{"formula": "rhombohedral molybdenum disulfide", "case": "ε = +3.6% along [112̄0], all other strain components zero", "xc": "PBE+D3(BJ)", "mean distance to the nearest neighbour [Å]": 2.396, "shortest distance from S to its first shell of neighbours [Å]": 2.395, "longest distance from S to its first shell of neighbours [Å]": 2.421}
{"formula": "defect chalcopyrite CdIn2Te4", "sg": "I-4", "case": "on the lattice of CdGa2Te4", "xc": "PBE", "mean distance to the nearest neighbour [Å]": 2.806, "mean distance from the In site to its 4 nearest neighbours [Å]": 2.809}
{"formula": "LaB12Pb", "sg": "P4/mmm", "case": "+2% biaxial strain in the (001) plane, other dimensions held", "xc": "PBEsol", "mean distance to the nearest neighbour [Å]": 1.900, "shortest distance from La to its first shell of neighbours [Å]": 3.084, "longest distance from La to its first shell of neighbours [Å]": 3.114}
{"formula": "cubic PbZrO₃ (lead zirconate)", "sg": "Pm3̄m", "case": "in the PbTiO₃ lattice", "xc": "PBEsol", "mean distance to the nearest neighbour [Å]": 2.124, "mean distance from the Zr site to its 6 nearest neighbours [Å]": 1.962}
{"formula": "GaAlN2", "sg": "Pmn21", "case": "+2.4% uniaxial strain along [100], other dimensions held", "xc": "PBE", "mean distance to the nearest neighbour [Å]": 1.929, "shortest distance from Al to its first shell of neighbours [Å]": 1.906, "longest distance from Al to its first shell of neighbours [Å]": 1.936}
{"formula": "VSnS₂Se₂", "case": "sheet, uniaxial strain of +1.5% in the sheet plane, transverse to the shortest primitive vector, no Poisson relaxation", "xc": "PBE", "mean distance to the nearest neighbour [Å]": 2.489, "height between the outermost atoms [Å]": 3.232, "shortest distance from S to its first shell of neighbours [Å]": 2.408, "longest distance from S to its first shell of neighbours [Å]": 2.644}
{"formula": "rhombohedral ordered MgGe₀.₅Si₀.₅O₃", "sg": "R3", "case": "strained +1.5% in shear between [112̄0] and [0001]", "xc": "PBE", "mean distance to the nearest neighbour [Å]": 1.865, "shortest distance from O to its first shell of neighbours [Å]": 1.786, "longest distance from O to its first shell of neighbours [Å]": 2.235}
{"formula": "BiSbSe3", "case": "sheet", "xc": "r2SCAN", "mean distance to the nearest neighbour [Å]": 2.783, "height between the outermost atoms [Å]": 6.983, "lattice constant a [Å]": 4.089, "lattice constant b [Å]": 7.156, "mean distance from the Se site to its first shell of neighbours [Å]": 2.949}
{"formula": "trigonal Au₃CuSn₄", "sg": "P3̄m1", "case": "ε = +2.4% along [11̄00], all other strain components zero", "xc": "PBEsol", "mean distance to the nearest neighbour [Å]": 2.733, "shortest distance from Cu to its first shell of neighbours [Å]": 2.589, "longest distance from Cu to its first shell of neighbours [Å]": 2.782}
{"formula": "MoP2", "sg": "Cmc21", "case": "+3% shear strain between [100] and [010]", "xc": "r2SCAN", "mean distance to the nearest neighbour [Å]": 2.256, "shortest distance from Mo to its first shell of neighbours [Å]": 2.460, "longest distance from Mo to its first shell of neighbours [Å]": 2.514}
{"formula": "Ca3PCl3", "sg": "Pm-3m", "case": "+3.6% shear strain between [110] and [001]", "xc": "PBEsol", "mean distance to the nearest neighbour [Å]": 2.813, "shortest distance from Cl to its first shell of neighbours [Å]": 2.813, "longest distance from Cl to its first shell of neighbours [Å]": 2.813}
{"formula": "trigonal Ta₂V₃CN₄", "sg": "P3m1", "case": "in the Ta₂Nb₃CN₄ lattice", "xc": "PBE", "mean distance to the nearest neighbour [Å]": 2.207, "mean distance from the V site to its 6 nearest neighbours [Å]": 2.208}
{"formula": "rhombohedral NdAlO₃ (neodymium aluminate)", "sg": "R3̄c", "case": "in the LaAlO₃ lattice", "xc": "PBE", "mean distance to the nearest neighbour [Å]": 2.028, "mean distance from the Nd site to its 12 nearest neighbours [Å]": 2.709}
{"formula": "Sb2WO6", "sg": "Aea2", "case": "+2% biaxial strain in the (010) plane, other dimensions held", "xc": "PBEsol", "mean distance to the nearest neighbour [Å]": 1.933, "shortest distance from Sb to its first shell of neighbours [Å]": 2.039, "longest distance from Sb to its first shell of neighbours [Å]": 2.400}
{"formula": "YScTa2O8", "sg": "P2", "case": "+1.5% uniaxial strain along [100], other dimensions held", "xc": "LDA", "mean distance to the nearest neighbour [Å]": 1.960, "shortest distance from Y to its first shell of neighbours [Å]": 2.191, "longest distance from Y to its first shell of neighbours [Å]": 2.333}
{"formula": "Li2HfWO6", "sg": "R3", "case": "+3% shear strain between [0001] and [1-100]", "xc": "PBE", "mean distance to the nearest neighbour [Å]": 1.955, "shortest distance from O to its first shell of neighbours [Å]": 1.874, "longest distance from O to its first shell of neighbours [Å]": 2.422}
{"formula": "orthorhombic NbTi₃Si₂Ge₂", "sg": "Pmmm", "case": "strained +2.25% in shear between [001] and [010]", "xc": "PBEsol", "mean distance to the nearest neighbour [Å]": 2.595, "shortest distance from Ti to its first shell of neighbours [Å]": 2.572, "longest distance from Ti to its first shell of neighbours [Å]": 2.997}
{"formula": "FeBiSbTe₄", "case": "sheet", "xc": "PBEsol", "mean distance to the nearest neighbour [Å]": 2.888, "height between the outermost atoms [Å]": 10.58, "lattice constant a [Å]": 4.148, "mean distance from the Fe site to its 6 nearest neighbours [Å]": 2.782}
{"formula": "monoclinic ordered W₀.₇₅Mo₀.₂₅SeTe", "sg": "Cm", "case": "+1.6% biaxial strain in (100), no Poisson relaxation", "xc": "PBE+D3(BJ)", "mean distance to the nearest neighbour [Å]": 2.606, "shortest distance from Mo to its first shell of neighbours [Å]": 2.552, "longest distance from Mo to its first shell of neighbours [Å]": 2.713}
{"formula": "monoclinic ordered SnGe₀.₅Si₁.₅N₄", "sg": "Pm", "case": "+2.25% biaxial strain in (001), no Poisson relaxation", "xc": "PBEsol", "mean distance to the nearest neighbour [Å]": 1.815, "shortest distance from Ge to its first shell of neighbours [Å]": 1.818, "longest distance from Ge to its first shell of neighbours [Å]": 1.840}
{"formula": "tetragonal Cu₃Se₂", "sg": "P4̄2₁m", "case": "strained +6.75% in shear between [001] and [110]", "xc": "PBEsol", "mean distance to the nearest neighbour [Å]": 2.408, "shortest distance from Se to its first shell of neighbours [Å]": 2.381, "longest distance from Se to its first shell of neighbours [Å]": 2.537}
{"formula": "rhombohedral TaVB₂", "sg": "R3̄m", "case": "in the TaVC₂ lattice", "xc": "PBE", "mean distance to the nearest neighbour [Å]": 2.139, "mean distance from the B site to its 6 nearest neighbours [Å]": 2.169}
{"formula": "tetragonal GaBP₂", "sg": "P4̄m2", "case": "in the InBP₂ lattice", "xc": "PBE", "mean distance to the nearest neighbour [Å]": 2.214, "mean distance from the Ga site to its 4 nearest neighbours [Å]": 2.426}
{"formula": "tetragonal CdSbInS₄", "sg": "I4̄", "case": "in the CdSbGaS₄ lattice", "xc": "PBEsol", "mean distance to the nearest neighbour [Å]": 2.495, "mean distance from the In site to its 4 nearest neighbours [Å]": 2.461}
{"formula": "tetragonal TaP (tantalum phosphide)", "sg": "I4₁md", "case": "in the TaAs lattice", "xc": "PBEsol", "mean distance to the nearest neighbour [Å]": 2.590, "mean distance from the P site to its 6 nearest neighbours [Å]": 2.603}
{"formula": "rhombohedral ordered K₀.₅Na₀.₅F", "sg": "R3̄m", "case": "strained +4.5% in shear between [112̄0] and [0001]", "xc": "PBEsol", "mean distance to the nearest neighbour [Å]": 2.391, "shortest distance from F to its first shell of neighbours [Å]": 2.336, "longest distance from F to its first shell of neighbours [Å]": 2.634}
{"formula": "orthorhombic ordered PtGe₀.₅Si₀.₅", "sg": "Pmc2₁", "case": "strained +3.38% in shear between [001] and [100]", "xc": "PBEsol", "mean distance to the nearest neighbour [Å]": 2.428, "shortest distance from Ge to its first shell of neighbours [Å]": 2.480, "longest distance from Ge to its first shell of neighbours [Å]": 2.969}
{"formula": "Ge2HfSiO6", "sg": "P4/mmm", "case": "on the lattice of Ge2HfTiO6", "xc": "PBE", "mean distance to the nearest neighbour [Å]": 2.041, "mean distance from the Si site to its 6 nearest neighbours [Å]": 1.910}
{"formula": "Ni2GeSi", "sg": "Pmc21", "case": "+1.5% shear strain between [001] and [010]", "xc": "LDA", "mean distance to the nearest neighbour [Å]": 2.273, "shortest distance from Si to its first shell of neighbours [Å]": 2.240, "longest distance from Si to its first shell of neighbours [Å]": 2.742}
{"formula": "rhombohedral CdMn₄S₅", "sg": "R3̄m", "case": "+1.5% biaxial strain in (0001), no Poisson relaxation", "xc": "PBEsol", "mean distance to the nearest neighbour [Å]": 2.527, "shortest distance from Mn to its first shell of neighbours [Å]": 2.493, "longest distance from Mn to its first shell of neighbours [Å]": 2.528}
{"formula": "monoclinic ordered Sc₀.₂₅Al₀.₂₅In₀.₅N", "sg": "P2/m", "case": "+2% biaxial strain in (001), no Poisson relaxation", "xc": "PBE", "mean distance to the nearest neighbour [Å]": 2.224, "shortest distance from In to its first shell of neighbours [Å]": 2.315, "longest distance from In to its first shell of neighbours [Å]": 2.433}
{"formula": "TaSnS₄", "case": "sheet, biaxial in-plane strain ε = -1.2%", "xc": "PBE", "mean distance to the nearest neighbour [Å]": 2.495, "height between the outermost atoms [Å]": 2.919, "shortest distance from Sn to its first shell of neighbours [Å]": 2.601, "longest distance from Sn to its first shell of neighbours [Å]": 2.643}